The (1 0 0) surface of perovskite FeYO₃ was studied in r2SCAN+U, where its surface energy γ equals 1.36 J/m2. The (1 0 0) surface of In₇AgRb₂ (P4mm, no. 99) was studied in DFT (r2SCAN), where its surface energy γ equals 0.44 J/m2. Within DFT (r2SCAN), the (0 1 0) surface of Ga₃CuHf₂ (Cm, no. 8) is found to have a surface energy γ of 1.73 J/m2. Within DFT (r2SCAN), the (101̄0) surface of Ni₂Sc₃ (R3̄, no. 148) (no spin) is found to have a surface energy γ of 1.38 J/m2. The (0001) surface of ReNa₂O₃ (P6₃/mcm, no. 193) was studied in DFT (r2SCAN) (remark: may be polar), where its surface energy γ equals 1.30 J/m2. Within DFT (r2SCAN), the (1 1 0) surface of InMgCuTe₃ (P4̄, no. 81) is found to have a surface energy γ of 0.35 J/m2. Within DFT (r2SCAN), the (0 1 0) surface of SbO₂ (Pnna, no. 52) (remark: may be polar) is found to have a surface energy γ of 1.28 J/m2. Within r2SCAN+rVV10, the (1 0 0) surface of BiLi₂Na (Fm3̄m, no. 225) is found to have a surface energy γ of 0.69 J/m2. The (101̄3) surface of V₃TiC₂As₂ (P3m1, no. 156) was studied in DFT (r2SCAN), where its surface energy γ equals 1.83 J/m2. The (2 1 0) surface of ZnTa₈ (I4/mmm, no. 139) was studied in DFT (r2SCAN), where its surface energy γ equals 2.59 J/m2. The (110) surface of Hf3P (P42/n) was studied in DFT (r2SCAN), where its surface energy γ equals 2.03 J/m2. Within DFT (r2SCAN), the (1 0 3) surface of GaIn₃Rh₄ (P4/mmm, no. 123) is found to have a surface energy γ of 1.32 J/m2.